Computed values

1. α-cristobalite SiO2(101) with a single-silanol density of 4.9 nm⁻², band of the O-H stretch of OH bonded to Hf and Si (one mode per cell) at the reacting site after the step O-Hf(NEtMe)(OH)2* + H2O → O-Hf(OH)3* + HNEtMe (earlier: Hf(NEtMe)4 binds at O-H and loses NEtMe as HNEtMe, then H2O replaces the grafted group's NEtMe with OH, releasing HNEtMe (twice)), 1.6 nm² cell: r2SCAN+rVV10 (remark: the product may have lower forms) bond length averaged over the stretching bonds 0.969 Å, k∥ (Cartesian, interatomic, along the bond) 46.3 eV/Å²